{"compound": "Cu₂Bi₂SbNCl₂", "space_group": "R3m", "system": "P = 1.5 GPa", "method": "DFT (LDA)", "density of states within about 0.2 eV of the Fermi level [states/eV per atom]": 0.450}
{"compound": "La₂MnSnO₆", "space_group": "C2/m", "method": "AM05", "largest spin moment on one atom [μB]": 4.391}